First-principles data

Calculations on Ca1 O6 V2 (C2/m, #12) with r2SCANh yield a theoretical direct band gap of 4.23 eV.
With HSE06 with spin-orbit coupling, we obtain for defect chalcopyrite HgGa2S4 (based on the r2SCAN crystal structure) a theoretical direct band gap of 2.63 eV. Experimentally, it has a smallest direct gap of 2.84 eV.
Calculations on defect chalcopyrite ZnIn2Te4 (cell and ions relaxed in r2SCAN+rVV10) with G₀W₀@PBE yield a theoretical direct band gap of 1.72 eV. In the lab, it shows a smallest direct gap of 1.87 eV (reflectivity).
Calculations on α-CsCl (Pm-3m) with B3LYP yield a theoretical direct band gap of 6.47 eV. Experiment gives it a band gap of 8.3 eV (CsCl type, mostly low-temperature values).
With HSE, we obtain for HgF2 (Fm-3m) a theoretical direct band gap of 2.90 eV.
Calculations on K2 O4 W1 (C2/m, #12) with HSE06+D3 yield a theoretical direct band gap of 6.52 eV.
Calculations on Cr1 O4 Sr1 (P21/c, #14) (based on the r2SCAN crystal structure) with DD-RSH-CAM with spin-orbit coupling yield a theoretical direct band gap of 6.25 eV.
Calculations on Bi1 Cs1 Ge1 S4 (P21/c, #14) (cell and ions relaxed in r2SCAN+rVV10) with r2SCAN0 yield a theoretical direct band gap of 3.63 eV.